Calculated properties

Task: estimate the r²SCAN result for As on Ga's site with added H near the interface of Al2O3 on cation-terminated In0.5Ga0.5As(001) (9.3 Å into the In0.5Ga0.5As from interface 2, the lower cation-terminated (001) face of In0.5Ga0.5As against Al2O3) (remark: one site in one model; the passivant doesn't stay bonded at the defect; not checked against measurements).
Answer: hydrogen binding energy relative to the interstitial 7.3 Å inside In0.5Ga0.5As, with the Fermi level at the valence band maximum of In0.5Ga0.5As (positive if bound) 0.63 eV, binding energy of H (positive for bound) referenced to the H interstitial 7.3 Å deep in In0.5Ga0.5As, E_F at midgap of In0.5Ga0.5As 0.73 eV and binding energy (positive if bound) relative to interstitial H 7.3 Å into the In0.5Ga0.5As, Fermi level at the CBM of In0.5Ga0.5As 0.82 eV